{"formula": "tungsten molybdenum oxide WMoO4", "sg": "No. 187", "case": "Hf incorporated on the W sublattice, 1 out of 4", "xc": "PBE+D3(BJ)", "lattice parameter along the a axis [Å]": 2.866, "length of lattice vector c [Å]": 9.894, "doped-site bond distance d_avg, averaged over the 6 nearest neighbours [Å]": 2.110, "relative variation of the volume per atom [%]": 1.986}
{"formula": "iron scandium indium sulfide FeScInS4", "sg": "No. 74", "xc": "PBEsol", "net spin moment [μ_B/atom]": 0.57}
{"formula": "In4Ga2As3P3", "sg": "P1", "xc": "LDA", "enthalpy of formation [eV atom⁻¹]": -0.25}
{"formula": "GeSiO4", "sg": "Pmn21", "case": "(100) surface, 6.9 Å film", "xc": "PBEsol", "CBM depth below vacuum [eV]": 5.57}